{"compound": "CaInAlS4", "space_group": "Cmcm", "system": "neutral In-on-Al antisite, 28-atom cell, from the pure elements", "method": "rev-vdW-DF2", "remark": "doubtful: it includes the strain energy of another functional's geometry", "formation energy [eV]": 1.6}
{"compound": "Ge8Si3Sn", "space_group": "Cm, No. 8", "system": "neutral missing Ge atom (v_Ge) (site 6 of 8), 24-atom cell, from the pure elements", "method": "N12", "remark": "doubtful: it includes the strain energy of another functional's geometry", "formation energy [eV]": 2.2}
{"compound": "indium gallium aluminum nitride InGa6AlN8", "space_group": "F-43m, No. 216", "system": "neutral Ga self-interstitial (Ga_i), 32-atom cell, from the pure elements", "method": "GGA-PBEsol", "formation energy [eV]": 7.8}
{"compound": "Al4AsGa2Sb5", "space_group": "Pmm2, No. 25", "system": "neutral Li interstitial (Li_i), 24-atom cell, from the pure elements", "method": "GGA-PBEsol", "formation energy [eV]": 0.0}